First-principles data

Compound, Space group, Method, Result
AgFeCr₂O₈, "P-3m1, #164", r²SCAN+U, gap slope with pressure -64.7 meV/GPa; calculated gap slope with log volume 3.84 eV; calculated least direct gap slope with log volume 4.45 eV; log moment slope with log volume 0.00; hydrostatic bulk modulus 59.4 GPa
YGaI, "P-3m1, #164", r²SCAN+rVV10, mean Bader basin volume (Y) 16.6 Å³; mean Bader basin volume (Ga) 23.9 Å³; mean Bader basin volume (I) 45.3 Å³
CeAg₂Sc₂S₆, "C2/m, #12", r²SCAN, formation energy -1.56 eV/atom
EuCd₂I₆, "R-3m, #166", r²SCAN+rVV10, "sizes of spin moments (with spin-orbit coupling, Eu) 6.88 μB; net spin moment (with spin-orbit coupling) 6.98 μB per formula unit"